First-principles data

Ni6SiS2 in I4mm by r2SCAN+SOC → density of states within about 0.4 eV of the Fermi level 0.609 states/eV per atom
La4Ge2As in I-42d by mBEEF → density of states within about 0.4 eV of the Fermi level 0.730 states/eV per atom
MoNbTi6C4 in R3m by HSE → density of states within about 0.4 eV of the Fermi level 0.496 states/eV per atom
NiTi4Zr3Si8 in Pm, neutral Ni interstitial, supercell size: 32 atoms by BLYP (remark: doubtful: the average over energy may be far from the value at the Fermi level itself, and can even change the other way) → density of states within about 0.4 eV of the Fermi level 0.466 states/eV per atom